First-principles data

the Pd adatom on Pd/Si-terminated Fe2P-type Pd2Si(0001), ideal cut, lowest-energy termination
functional: PBEsol
remark: the same calculation in r2SCAN missed its lab check on pure metals' adatoms; the crystal distorts easily, so it may depend on the cell
migration energy barrier: 0.58 eV
activation energy Q for diffusion, formation plus migration, at exact stoichiometry and 300 °C: 1.25 eV

TiB2 [P6/mmm], silicon diffusing interstitially
functional: RPBE on r2SCAN geometries
remark: not checked against measurements
activation energy for migration within the (001) plane: 3.01 eV
upper-bound activation energy for migration in three dimensions: 3.29 eV
true interstitial energy above the ground-state configuration on a host lattice site: 2.42 eV
activation energy for migration as a true interstitial, with no stop on a host atom's site: 0.60 eV

Al vacancy on Al-terminated θ-CuAl2(110), top atoms shifted to the lowest form found in the cut's own cell
functional: RPBE
remark: the same calculation in r2SCAN missed its lab check on pure metals' adatoms; the path runs obliquely to this direction
Em (∥ [1-11]): 0.57 eV
sum of formation and migration energies for diffusion along [1-11], stoichiometric composition at 300 °C: 0.93 eV
hopping barrier across [1-11]: 0.57 eV
E_f + Em, diffusion ⊥ [1-11], stoichiometric, 300 °C: 0.93 eV

fluorite-type CoSi2, tantalum–vacancy pair moving on the cobalt sublattice, path: the lowest for long-range travel
functional: r²SCAN
remark: not checked against measurements
migration energy barrier: 2.69 eV
volume of migration, defined as +∂Em/∂p: 6.2 Å3
dE_m/dε for in-plane biaxial strain, (001) plane (ε > 0 in tension, min. over orientations): -242 meV/%
strain derivative of the migration barrier for biaxial strain in the (001) plane (tensile positive), maximum over orientations: 131 meV/%
lower limit over orientations of the slope of hopping barrier versus tensile strain, uniaxial loading along [100]: -138 meV/%
largest (most positive) strain coefficient of the migration energy among orientations, under uniaxial tension along [100]: 95 meV/%

Ti2N [P42/mnm], Sn migration by the interstitial mechanism
functional: RPBE on r2SCAN geometries
remark: not checked against measurements
Em along [001]: 0.65 eV
migration barrier in all three dimensions: 2.00 eV
solution energy at the highest saddle point, relative to bulk Sn: 6.77 eV

4H-SiC [P63mc], K migration by the interstitial mechanism, path: the lowest for long-range travel within one plane, charge +1
functional: r²SCAN
remark: depends on the cell's size; not checked against measurements
migration energy barrier: 1.78 eV
volume of migration, defined as +∂Em/∂p: 0.5 Å3
∂Em/∂ε_biax in the (001) plane, tensile strain positive: 110 meV/%
lower limit over orientations of the slope of hopping barrier versus tensile strain, uniaxial loading along [100]: 36 meV/%
largest (most positive) strain coefficient of the migration energy among orientations, under uniaxial tension along [100]: 48 meV/%

Ti2AlN [P63/mmc], copper diffusion by exchange with a vacancy, on Al's site, paired with a vacancy of Al
functional: HSE06 on r2SCAN geometries
remark: not checked against measurements; a hybrid on so coarse a k-mesh is unreliable in a metal; activation energies built on it missed their lab check
activation energy for migration within the (001) plane: 0.79 eV

face-centered cubic Rh, tungsten–vacancy pair moving on the rhodium sublattice, path: the lowest for long-range travel
functional: r²SCAN
migration energy barrier: 2.27 eV

diffusion of the Si vacancy along the (114)[1-10] symmetric tilt grain boundary in C11b WSi2
functional: PBEsol
remark: not checked against measurements
activation energy for migration along [1-10]: 0.41 eV
activation energy for migration along [22-1]: 2.29 eV
lowest activation energy for migration along the boundary minus that in the bulk: -0.26 eV
migration barrier in the easiest direction minus the bulk's, plus the segregation energy: -2.37 eV

w-AlN, indium–vacancy pair moving on the aluminum sublattice, path: the lowest for long-range travel within one plane, charge -3
functional: PBEsol
remark: not checked against measurements
migration energy barrier: 2.18 eV

ZrN [Fm-3m], aluminum diffusion by exchange with a vacancy, on Zr's site, paired with a vacancy of Zr
functional: PBEsol on r2SCAN geometries
remark: not checked against measurements; activation energies built on it missed their lab check
migration barrier in all three dimensions: 4.18 eV
energy of the highest solute–vacancy exchange transition state above the lowest-energy solute–vacancy pair: 2.01 eV

Si adatom on NiSi(011) (MnP prototype, Si-terminated), ideal cut, lowest-energy termination
functional: RPBE
remark: the same calculation in r2SCAN missed its lab check on pure metals' adatoms
Em (∥ [100]): 0.63 eV
sum of formation and migration energies for diffusion along [100], stoichiometric composition at 300 °C: 0.83 eV
hopping barrier across [100]: 0.22 eV
E_f + Em, diffusion ⊥ [100], stoichiometric, 300 °C: 0.43 eV

HfO2 [Pca21], iron diffusing interstitially, path: the lowest for long-range travel along one line, charge +3
functional: PBEsol
remark: a change of spin could lower the barrier; not checked against measurements
migration energy barrier: 3.00 eV

TaSi2 [P6222], manganese diffusing interstitially
functional: PBEsol on r2SCAN geometries
remark: not checked against measurements
Em along [001]: 2.30 eV
migration barrier in all three dimensions: 2.69 eV
solution energy at the highest saddle point, relative to bulk Mn: 4.27 eV

Mo surface vacancy on bcc Mo(310), ideal cut
functional: PBEsol
remark: the same calculation in r2SCAN missed its lab check on pure metals' adatoms
Em (∥ [001]): 1.76 eV
Ea (E_f + Em) for diffusion along [001]: 2.13 eV
hopping barrier across [001]: 2.21 eV
Ea (E_f + Em) for diffusion across [001]: 2.59 eV

NbSi2 [P6222], Si–vacancy pair on the Nb sublattice
functional: r²SCAN
remark: this method missed its lab check on diffusion in compounds; a lower path may exist
in-plane migration energy Em (⊥ c): 4.44 eV
Q⊥c (formation plus migration), stoichiometric crystal at 300 °C: 9.84 eV
migration energy in the basal plane, referenced to the lowest-energy metastable state on the migration path: 4.31 eV
Em along c: 4.06 eV
Ea of diffusion along [001], formation energy included, stoichiometric material at 300 °C: 9.45 eV